Simulation summary

surface reaction HCOOH_ads → CHOH_ads + O_ads on Ir(111) with 3.9 × 10¹⁴ cm⁻² of preadsorbed CO, simulation cell of 1.03 nm² in the surface plane
functional: harmonic transition-state theory on RPBE//rev-vdW-DF2
remark: the reactant is unbound in this method, so this means little
log10 of the rate constant of the forward reaction in s⁻¹ at 200 °C: -1.0
log10 of the rate constant of the forward reaction in s⁻¹ at 300 °C: 1.3
log10 of the rate constant of the forward reaction in s⁻¹ at 400 °C: 2.9

gaseous ZrCl4(CO), name: carbonyltetrachlorozirconium
functional: binary-encounter-Bethe (BEB) theory on G0W0 levels//ωB97X-D3(BJ)
remark: not checked against measurements
total cross section for ionization by electron impact at 12 eV: 0.0553 Å²
total cross section for ionization by electron impact at 15 eV: 2.55 Å²
total cross section for ionization by electron impact at 20 eV: 7.40 Å²
total cross section for ionization by electron impact at 30 eV: 14.0 Å²
total cross section for ionization by electron impact at 50 eV: 19.2 Å²
total cross section for ionization by electron impact at 70 eV: 20.2 Å²

hydroxylated monoclinic HfO2(-111), with 2.3 terminal OH and 2.3 bridging OH per nm², Si atom (in H3OSi; bonded to 2 H and O, and to 2 O of the surface) of the adsorbed product of the step O-SiH2(NHtBu)* + H2O → O-SiH2(OH)* + tBuNH2 (earlier: SiH2(NHtBu)2 binds at O-H and loses NHtBu as tBuNH2), coverage 0.76 per nm²
functional: r2SCAN+rVV10
remark: the product may have lower forms
shortest Si–H bond: 1.50 Å
max. Si-H bond distance: 1.63 Å
bond length d(Si-O): 1.76 Å
d_min(Si_ads–O_surf): 1.64 Å
longest Si–O bond length to the surface: 1.76 Å
vertical distance above the highest heavy atom of the adsorbate-free surface: 0.4 Å

Sb_5/(2×2)-O/Ru(0001) (θ_O = 0.25 ML, O at hcp sites), lowest-lying isomer found, unreacted with the support
functional: RPBE
remark: the same calculation in r2SCAN+rVV10 missed its lab check
binding energy per atom relative to isolated adatoms (positive = bound): -0.32 eV
energy to remove one atom from the cluster as an isolated adatom: -0.55 eV
per-atom atomization energy of the supported cluster, to free atoms and the bare surface: 3.01 eV

bare (100) face of TiN, C atom (in C2H6Ga; bonded to 3 H and Ga; one of 2 alike) of the adsorbed product of the step GaMe3 → GaMe2* + Me*, adsorbed at a surface density of 0.86 × 10¹⁴ per cm²
functional: PBEsol ΔSCF on r2SCAN+rVV10 geometries
remark: its lab check passed, but had no case like this; the program warned about the relaxation's electronic state; the product may have lower forms
EB(C 1s) (EF = 0, calibrated to one experimental line): 284.08 eV

rock-salt MgO, vacancy–Sc complex (Vac(Mg)–Sc(Mg)), charge +1, spin 1, about C2v symmetry, nucleus: O with 5 Mg at 2.12 to 2.23 Å, with the most spin, mean of 2 alike
functional: DFT-HSE06
remark: HSE06, which gave the structure, may spread the hole too far
¹⁷O A-tensor eigenvalue of smallest magnitude: 32.6 MHz
principal component of A(¹⁷O) with the second-largest magnitude: 34.0 MHz
¹⁷O A-tensor eigenvalue of largest magnitude: -135 MHz
core contribution to the ¹⁷O Fermi contact term: 47.6 MHz

B4 OZn, vacancy–In complex (Vac(Zn)–In(Zn)), most stable geometry for each charge state
functional: HSEsol
remark: not checked against measurements
relaxation volume (charge state -1, electron reservoir at the VBM): 4.1 Å3
defect relaxation volume in charge state -1 at EF = E_CBM: 1.7 Å3
biaxial strain coefficient of the formation energy ((001) plane, tensile strain positive) in charge state -1, Fermi energy at the valence-band maximum: -143 meV/%
linear coefficient of E_f(ε) for uniaxial stress in the [100] direction, ε > 0 in tension, charge state -1, εF at the VBM: -39 meV/%

Mg adatom on free-standing 1H-MoTe2 monolayer with a Mo monovacancy, adsorption minimum, periodically repeated 62-atom sheet
functional: HSE06+rVV10 on r2SCAN+rVV10 geometries
remark: the spin state depends on the k-mesh
E_HOMO − E_vac (atom side): -5.22 eV
absolute LUMO level on the vacuum scale, atom side: -4.90 eV

amorphous In-Ga-Zn-O (In:Ga:Zn = 2:1:2), Ga atom (bonded to 5 O; 3.34 Å from the defect) at interstitial H (charge -1; as H on metal; nearest metals Zn at 1.6 Å, Ga at 1.8 Å, In at 2.8 Å, In at 3.1 Å and In at 3.3 Å)
functional: HSE06 on r2SCAN geometries
remark: such values missed their lab check; a learned potential made the glass; usually not the lowest form at this charge
NQCC C_Q for Ga-71: -17.1 MHz

Si (Fd-3m), Se on Si's site at the perfect 60° dislocation, Burgers vector 1/2⟨110⟩, line along ⟨110⟩, glide plane (111), core structure: glide set, with a 5/7 ring and its core atoms paired along the line, one defect per 15.4 Å of line
functional: HSE06 on r2SCAN geometries
remark: not checked against measurements
stable q (core site, EF − EV = Eg/2): 0.00 e
lowest-formation-energy charge state in the bulk crystal, EF at midgap: 1 e
Fermi level above the bulk VBM at which the defect in the bulk changes between charge states +2 and +1: 0.56 eV
Fermi level above the bulk VBM at which the defect in the bulk changes between charge states +1 and 0: 0.92 eV

bixbyite (Ia-3) Y2O3 with a hydroxylated (111) face carrying bridging OH at an areal density of 3.1 nm⁻², C atom (in C5H7O2; bonded to O and 2 C; one of 2 alike) of reacted acetylacetone (enol) (split into C5H7O2 (on Y) and H (on O)), adsorbed at a surface density of 0.52 × 10¹⁴ per cm²
functional: r2SCAN ΔSCF on r2SCAN+rVV10 geometries
remark: not checked against measurements; other products may be lower; less sure, as electrons probably drifted into a level that the hole pulls down
C 1s CLS relative to the C bonded to O and 2 C in gas-phase acetylacetone (Hacac), with C–O bond 1.25 Å and C–C bonds 1.43 to 1.50 Å: -1.69 eV
final-state (screening) part of the C 1s shift (relative to C bonded to O and 2 C in gaseous Hacac, C-O 1.25 Å, C-C 1.43 to 1.50 Å): -1.39 eV

4H-SiC(000-1) with one H per top C atom, after an uptake of 6.1 O nm⁻², reaction 1/2 O2(g) → O(surface), lateral cell area of 0.98 nm²
functional: HSE06//r2SCAN+rVV10
remark: r2SCAN+rVV10 missed its lab check on metals; a rebuilt layer, which a real surface needn't reach; on the hexagonally stacked one of this polytype's two terraces; this coverage is unstable against its neighbours, or a lower structure was missed
avg. reaction energy, zero to current coverage: -2.25 eV
mean energy of reaction for raising the coverage from 2.0 per nm² to this value: -2.39 eV

amorphous In-Ga-Zn-O (In:Ga:Zn = 1:3:6), O atom (neighbours Ga at 1.85 Å (which has 4 O), Zn at 1.93 Å (4 O), Zn at 2.03 Å (4 O)), no defects, quench #8, broadening = 1 eV, energy calibrated to expt. ZnO peak
functional: r2SCAN with a full core hole
remark: not checked against measurements; a learned potential made the glass
O K-edge absorption intensity at the top of peak 1 of 3 (as a cross section): 1.06 Mb
peak absorption cross section at the oxygen K edge (2nd peak out of 3): 0.84 Mb
O K-edge XANES peak cross-section (peak 3 of 3): 0.46 Mb

single iridium adatom at an A-type step, with its square microfacet, on Hf(0001)
functional: DFT-PBEsol
remark: the same calculation in r2SCAN+rVV10 missed its lab check on metal adatoms
ΔE_ads at the bottom of the step, from the free atom (negative for exothermic adsorption): -10.009 eV

neutral hydrolysis of the W–N bond of WO2(OH)-NHWO2OH (a model cluster for the oxidized tungsten nitride surface) in water, pure-water hydrolysis, 3 explicit water molecules added
functional: ωB97M-V/C-PCM//B3LYP-D4
remark: this method missed its lab check; the change with temperature is unreliable; the metal has fewer neighbors than in many solids, so may react far more easily than its film; the metal may hold too few waters; ωB97M-V's barriers on metals are below measured ones; forms with a further bridge, which can be much lower, were left out
base-10 logarithm of the per-bond Eyring rate (s⁻¹) in neat water at 80 °C: 8.0
base-10 logarithm of the per-bond Eyring rate (s⁻¹) in neat water at 160 °C: 8.9

second reaction intermediate for Si–N bond cleavage by H3PO4 in the silicon nitride cluster model Si(NHSiH3)2(NH2)-NH2 in aqueous solution, 3 further explicit waters, etchant at 1 mol/L, associative path; at this point: adduct
functional: ωB97M-V/SMD//B3LYP-D4
Wiberg bond order (WBO) of the silicon–nitrogen bond to the leaving group: 0.44
IAO-derived charge of the silicon center: 1.73 e
IAO atomic charge on the departing N atom: -0.76 e
Wiberg bond index of the newly formed Si–O bond: 0.65

HBr on the fully Ge–Cl terminated Ge(111) surface, molecularly adsorbed at 0.80 per nm²
functional: r2SCAN+rVV10
nearest nonbonded approach of adsorbate H to surface Cl: 2.85 Å
largest change in bromine-hydrogen bond length on adsorption: 0.003 Å

HfZrO4 (Pc), Al on Zr's site next to Si on Hf's site, polar orthorhombic phase, Hf and Zr in alternate (001) planes, charge 0, spin 1/2, about C1 symmetry, nucleus: Si with 6 O at 1.74 to 1.86 Å, part of the defect, 1.79 Å from the atom with the most spin
functional: DD-PBE0 on HSE06 geometries
remark: a lower, rearranged state exists; the isotropic part lacks core polarization
isotropic ²⁹Si hyperfine parameter A_iso: 30.2 MHz
silicon-29 dipolar hyperfine coupling constant (A∥ − A_iso)/2: -0.57 MHz

partially Br-exchanged GaN(10-10) (6.1 OH per nm² replaced by Br), originally with one OH on each top Ga and one H on each top N, reaction OH(surface) + 1/2 Br2(g) → Br(surface) + 1/2 O2(g) + 1/2 H2(g), lateral cell area of 0.99 nm²
functional: RPBE//r2SCAN+rVV10
remark: not checked against measurements
avg. reaction energy, zero to current coverage: 1.64 eV

amorphous GaZnO_x (Ga/Zn = 1/1), O atom (bonded to 2 Ga and 1 Zn; 3.78 Å from the defect) at interstitial H (charge +1; as a hydroxyl; nearest metals Ga at 2.4 Å, Zn at 2.5 Å, Ga at 2.6 Å, Zn at 3.1 Å and Zn at 3.1 Å)
functional: DFT-r2SCAN
remark: not checked against measurements; a learned potential made the glass; includes a lasting rearrangement of the glass; without the cell's charged background, about 0.2 eV higher per unit of positive charge; with the core hole its sign may differ
O 1s BE shift (initial state only) vs. mean O BE of the defect-free film: 0.12 eV
defect-induced initial-state shift in the O 1s binding energy of the same atom: 0.04 eV

As vacancy near the interface of In0.5Al0.5As strained in-plane to the In0.5Ga0.5As(001) lattice, 0.7 Å into the In0.5Ga0.5As from interface 1, at a site bonded to 1 Al + 1 Ga + 2 In
functional: DFT-HSE06
remark: one site in one model; one charge is only metastable; this method missed its lab check; includes rebonding
defect level above the In0.5Ga0.5As VBM for a change of charge from -1 to -2 with atoms frozen in the initial-state geometry: 1.56 eV
E_rel (q: -1 → -2, after the vertical transition): 0.37 eV
defect level above the In0.5Ga0.5As VBM for a change of charge from -2 to -1 with atoms frozen in the initial-state geometry: 0.72 eV
E_rel (q: -2 → -1, after the vertical transition): 0.46 eV
mass-weighted distortion ΔQ (-1/-2): 7.7 amu^½ Å

gaseous AlFCl2, name: dichlorofluoroaluminium
functional: binary-encounter-Bethe (BEB) theory on G0W0 levels//ωB97X-D3(BJ)
remark: this method missed its lab check
peak electron-impact total ionization cross section (TICS): 9.76 Å²

N vacancy near the interface of SiO2 on polar Al0.25Ga0.75N surfaces, 0.7 Å into the Al0.25Ga0.75N from interface 2, the N face, (000-1), of Al0.25Ga0.75N against SiO2, at a site bonded to 1 Al + 2 Ga + 1 Si
functional: TASK
remark: one site in one model; the defect moves or rebonds away from this site; includes a wider rearrangement of the stack; the same calculation in HSE06 missed its lab check
(+3/+1) charge transition level above the VBM of Al0.25Ga0.75N: 1.08 eV

amorphous GaZnO_x (Ga/Zn = 1/5), Zn atom (bonded to 4 O; 3.56 Å from the defect) at an O vacancy holding one H (charge +1; as H on metal; the missing O was bonded to 5 Zn; nearest metals Zn at 1.9 Å, Zn at 2.3 Å, Zn at 2.3 Å, Zn at 2.4 Å and Zn at 2.7 Å)
functional: DFT-r2SCAN
remark: not checked against measurements; a learned potential made the glass; without the cell's charged background, about 0.2 eV higher per unit of positive charge; with the core hole its sign may differ
Zn 1s BE shift (initial state only) vs. mean Zn BE of the defect-free film: -0.06 eV
defect-induced initial-state shift in the Zn 1s binding energy of the same atom: 0.07 eV

the reaction chd* → cyclo[CH2CHCHCHCHCH]* + H* on Si/Ti-terminated Ti5Si3(0001), chd: 1,3-cyclohexadiene
functional: harmonic transition-state theory on rev-vdW-DF2
remark: this method missed its lab check on barriers; the program warned about an electronic state
log10 of the rate constant of the forward reaction in s⁻¹ at 200 °C: 7.1
log10 of the rate constant of the forward reaction in s⁻¹ at 300 °C: 8.3
log10 of the rate constant of the forward reaction in s⁻¹ at 400 °C: 9.2
log10 of the reverse rate coefficient in s⁻¹ per surface site at 300 °C, for unit coverages of the reacting species: -1.7
log10 of the reactive sticking coefficient at 300 °C: 0.0

amorphous GaZnO_x (Ga/Zn = 1/2), Ga atom (neighbours O at 1.85, 1.89, 2.04 and 2.12 Å; H at 1.68 Å; nearest metal Zn at 2.92 Å; 1.68 Å from the defect) at an O vacancy holding one H (charge 0; as H on metal; the missing O was bonded to 1 Ga and 3 Zn; nearest metals Ga at 2.0 Å, Zn at 2.0 Å, Zn at 2.5 Å, Zn at 2.5 Å and Zn at 2.8 Å)
functional: LAK on r2SCAN geometries
remark: not checked against measurements; a learned potential made the glass; the isotropic part lacks core polarization; this form is never the stable one in HSE06
⁶⁹Ga Fermi-contact hyperfine constant: 39.7 MHz
smallest-magnitude principal component of the ⁶⁹Ga HFC tensor: 35.8 MHz
intermediate-magnitude principal component of the gallium-69 hyperfine interaction: 36.0 MHz
largest-magnitude principal component of the gallium-69 hyperfine interaction: 47.1 MHz

gaseous GaF3(CO), name: carbonyltrifluorogallium
functional: binary-encounter-Bethe (BEB) theory on Hartree-Fock orbitals with an ωB97M-V threshold
remark: not checked against measurements; its ionization threshold is unsure
total cross section for ionization by electron impact at 15 eV: 0.0546 Å²

single cobalt atom on the (110) face of aluminum
functional: transition-state theory on PBEsol with r2SCAN+rVV10's prefactor
remark: the same calculation in r2SCAN+rVV10 missed its lab check on barriers; the adatom is metastable, as it's lower once it enters or rearranges the surface
rate constant k_hop(25 °C) per path, easiest direction: 1.6 s⁻¹
rate constant k_hop(100 °C) per path, easiest direction: 550 s⁻¹
rate constant k_hop(250 °C) per path, easiest direction: 420000 s⁻¹
rate constant k_hop(400 °C) per path, easiest direction: 1.7e+07 s⁻¹

H-covered Si(001)-2×1, strained by +1.5% in its plane, neutral Te atom on Si's site, 2.44 nm² cell
functional: RPBE//r2SCAN+rVV10
remark: r2SCAN+rVV10 missed its lab check; includes a rearrangement of the surface
E_seg(9→3), site below a dimer row, negative = favourable: -0.22 eV

clean C54-TiSi2(001) slab, surface Ti atom (bonded to 8 Si, and to Cl and Mo of the adsorbate; level with the adsorbate-free surface's top heavy atom; one of 2 alike) beside reacted MoCl5 (split into Cl3Mo (on Si and Ti) and 2 × Cl (on Ti)), adsorbed at a surface density of 0.64 × 10¹⁴ per cm²
functional: r2SCAN ΔSCF on r2SCAN+rVV10 geometries
remark: its lab check passed, but had no case like this; the thin slab distorts; the surface is metastable, as it has a lower form; may be in another magnetic state; other products may be lower; may include a change of magnetic state
Ti 2p3/2 relative binding energy (substrate line set to zero): 0.22 eV
final-state (screening) contribution to the Ti 2p3/2 binding energy shift from the substrate line: -0.76 eV

bare Pd(111) surface, Hf atom (bonded to 3 N and 5 C) of intact adsorbed HfCp(NMe2)3, adsorbed at a surface density of 0.95 × 10¹⁴ per cm²
functional: r2SCAN ΔSCF on r2SCAN+rVV10 geometries
remark: its lab check passed, but had no case like this; its calibration, in a metal, may not carry over; less sure for a transition metal in a compound
EB(Hf 4f7/2) (EF = 0, calibrated to one experimental line): 16.05 eV

rupture of the silicon–oxygen bond of the low-k organosilicate model compound Si(OSiH3)2(CH3)-OSiH3 by the combined action of H3PO4 and H3O⁺ in an aqueous medium, with 3 extra waters treated explicitly, 1 mol L⁻¹ preassembled etchant, direct pathway involving no adduct
functional: ωB97M-V/C-PCM//B3LYP-D4
remark: this method missed its lab check
G_rel of the reactant complex (RC) at 25 °C, with the infinitely separated reactants set to zero: 36.8 kJ/mol
G(TS) − G(separated reactants) at 25 °C for forming Si-O, breaking Si-O and transferring 2 H: 90.4 kJ/mol
relative Gibbs energy of the post-reaction complex (25 °C, separated reactants as zero): 48.0 kJ/mol